| Formula | Space group | Case | Theory | Remark | Result |
|---|---|---|---|---|---|
| indium lithium oxide (InLiO) | P4/mmm | neutral O vacancy, 24 atoms/cell | DFT-PBEsol | - | density of states within about 0.4 eV of the Fermi level 0.176 states/eV per atom |
| Mg2ZnCd3O6 | Cm | - | MACE-MPA-0 (machine-learned potential) | - | volume 14.5 Å³ per atom |
| orthorhombic ZnGeN₂ | - | (100) face, 13.5 Å thick layer | DFT (LDA) | - | surface energy 2.00 J/m² |
| calcium antimonide (CaSb₂) | P2₁/m | (010) face, 8.6 Å thick layer | DFT (r2SCAN) | - | work function 4.00 eV |
| tungsten molybdenum sulfide (WMo₂S₆) | Cm | two-dimensional crystal, 2-layer slab | hybrid DFT (HSE06) | - | calculated band gap 1.71 eV |
| LiI₃O₈ | P-4 | - | DFT (r2SCAN) | doubtful | hole mass (harmonic mean over directions) 2.017 m_e |
| yttrium nickel silicide (YNi₂Si₂) | I4/mmm | (100) face, 3.9 Å thick layer | PET-MAD-S 1.6 (machine-learned potential) | - | surface energy 1.84 J/m² |
| tungsten titanium carbide (WTiC₂) | R-3m | - | LAK | - | density of states within about 0.4 eV of the Fermi level 0.309 states/eV per atom |